Computed values

Sc3TiPd4 (P4/mmm), (111) surface
functional: DFT (r2SCAN)
surface formation energy: 1.42 J/m2

Zr₂O (0001) (P312)
functional: DFT (r2SCAN)
surface formation energy: 1.67 J/m2

BaPb₂Bi₂ (0001) (R3̄m)
functional: r2SCAN+rVV10
surface formation energy: 0.28 J/m2

Sc2MgSi2 (P4/mbm), (100) surface
functional: DFT (r2SCAN)
surface formation energy: 1.51 J/m2

RbSF₅ (001) (Pnma)
functional: r2SCAN+rVV10
surface formation energy: 0.20 J/m2

Hg₂Ge₂AsP₃ (001) (C2)
functional: DFT (r2SCAN)
surface formation energy: 0.57 J/m2

Y3Ge7 (Cmmm), (010) surface
functional: DFT (r2SCAN)
surface formation energy: 0.80 J/m2

Gd2Fe17C3 (R-3m), (21-31) surface
functional: DFT (r2SCAN)
surface formation energy: 2.30 J/m2

In3GaP4 (P-43m), (110) surface
functional: r2SCAN+rVV10
surface formation energy: 0.61 J/m2

CsSn6Te8 (P-3), (20-21) surface
functional: r2SCAN+rVV10
surface formation energy: 0.37 J/m2

Zr5Cu6 (Cmmm), (061) surface
functional: DFT (r2SCAN)
surface formation energy: 1.73 J/m2

Ca₂CuO₂Cl (0001) (R3̄m)
functional: r2SCAN+rVV10
remark: may be polar
surface formation energy: 1.88 J/m2